Calculations on Ga₃AlSbAs₃ (Amm2) with SCAN+rVV10 yield a hole eff. mass (directional harmonic avg.) of 0.091 m₀.